PBEsol predicts that ScAg<sub>5</sub> [P4/mmm] has a bulk modulus of 108 GPa.
MACE-MPA-0+D3(BJ) (machine-learned potential) gives SrCa3Cd2O6 [C2] a bulk modulus of 109 GPa.
PBEsol predicts that Rb<sub>2</sub>YBiTe<sub>4</sub> [P2/m] has a bulk modulus of 29 GPa.
SevenNet-l3i5 (machine-learned potential) gives LaNi<sub>2</sub>Ag<sub>3</sub> [P6/mmm] a bulk modulus of 91 GPa.
PET-OMat-S (machine-learned potential) gives In<sub>7</sub>N<sub>3</sub>Sb<sub>4</sub> [R3] a bulk modulus of 58 GPa.
PBEsol gives MgHg4STe4 [I-4m2] a bulk modulus of 43 GPa.
SevenNet-0 (machine-learned potential) gives YCd<sub>2</sub>SbO<sub>6</sub> [R3] a bulk modulus of 144 GPa.
PET-MAD-S 1.6 (machine-learned potential) gives Li<sub>2</sub>InAlSe<sub>4</sub> [I-4] a bulk modulus of 36 GPa.
PBEsol predicts that Ti<sub>6</sub>AgTe<sub>2</sub> [P-62m] has a bulk modulus of 126 GPa.
PET-OMAD-S (machine-learned potential) gives Ti<sub>3</sub>Ta<sub>2</sub>NbC<sub>6</sub> [P-3m1] a bulk modulus of 257 GPa.
PET-OMAD-S (machine-learned potential) gives AuPbAs [P3m1] a bulk modulus of 52 GPa.
PET-OMat-S (machine-learned potential) predicts that InGa<sub>7</sub>Sb<sub>8</sub> [F-43m] has a bulk modulus of 40 GPa.
PBEsol gives Ca4IrRh3Ag2 [Cm] a bulk modulus of 87 GPa.
PET-MAD-S 1.6 (machine-learned potential) predicts that Y<sub>2</sub>TeS [R3m] has a bulk modulus of 73 GPa.
PBEsol gives Lu<sub>2</sub>SSe<sub>2</sub> [Immm] a bulk modulus of 50 GPa.
MACE-MPA-0 (machine-learned potential) gives TaNb<sub>4</sub>Mo [Cmmm] a bulk modulus of 194 GPa.
PET-OMat-S (machine-learned potential) gives ZrTi<sub>2</sub>Pt<sub>3</sub>Si<sub>3</sub> [P3m1] a bulk modulus of 157 GPa.
PBEsol gives YIn<sub>2</sub>ScO<sub>6</sub> [P1] a bulk modulus of 157 GPa.
PBEsol gives Sr<sub>2</sub>SiO<sub>4</sub> [I4/mmm] a bulk modulus of 139 GPa.
PBEsol predicts that CsZnP [P63/mmc] has a bulk modulus of 38 GPa.
SevenNet-0 (machine-learned potential) gives K3VS2Se2 [Cmm2] a bulk modulus of 6 GPa.
PET-OMAD-S (machine-learned potential) predicts that In<sub>2</sub>AlBSb<sub>4</sub> [Amm2] has a bulk modulus of 52 GPa.
PBEsol predicts that RuNiAl<sub>2</sub> [Cmmm] has a bulk modulus of 196 GPa.
MACE-MPA-0 (machine-learned potential) gives La<sub>2</sub>AuO<sub>2</sub> [I4/mmm] a bulk modulus of 72 GPa.
PBEsol predicts that HfNbVN<sub>3</sub> [P312] has a bulk modulus of 292 GPa.
PET-OMAD-S (machine-learned potential) predicts that NbPt [P4/nmm] has a bulk modulus of 214 GPa.
PBEsol predicts that Y<sub>3</sub>TiN<sub>4</sub> [Cmmm] has a bulk modulus of 194 GPa.
PBEsol predicts that InSi [Cmcm] has a bulk modulus of 60 GPa.
HSE06 gives SrPtZnAl2 [I4mm] a bulk modulus of 69 GPa.
MACE-MPA-0 (machine-learned potential) gives BaMgS<sub>2</sub>O<sub>8</sub> [P-3m1] a bulk modulus of 56 GPa.
PET-MAD-S 1.6 (machine-learned potential) predicts that Cd<sub>3</sub>HgZn<sub>3</sub>Te<sub>7</sub> [R3m] has a bulk modulus of 41 GPa.
PBEsol predicts that Pt<sub>10</sub>GaSn [P-1] has a bulk modulus of 253 GPa.